First-principles data

CsCl-type NiAl Σ3 (111)[1-10] symmetric tilt boundary with Zn replacing Ni, solute coverage 1.76 atoms/nm² / DFT (r2SCAN) / closest Zn-Ni approach 2.30 angstrom / closest Zn-Al approach 2.50 angstrom / q_Bader(Zn solute) -1.04 e / solute-induced expansion normal to the boundary (relative to the clean boundary) 0.05 angstrom